{"formula": "amorphous Si3N4 (NH2: 4.3 nm⁻², NH: 4.3 nm⁻²)", "case": "surface N atom (bonded to H and 2 Si, and to B of the adsorbate; donating an H bond to N; 1.0 Å below the adsorbate-free surface's top heavy atom) beside intact adsorbed BCl3, at a coverage of 0.86/nm²", "xc": "PBEsol ΔSCF on r2SCAN+rVV10 geometries", "remark": "its lab check passed, but had no case like this; one small patch, and a learned potential made the glass; the surface is metastable, as it has a lower form", "core-level N 1s binding energy (from the vacuum level of the adsorbate-free surface, calibrated to one measured line) [eV]": 402.75, "core-level N 1s binding-energy shift (relative to the substrate's own line) [eV]": 1.58}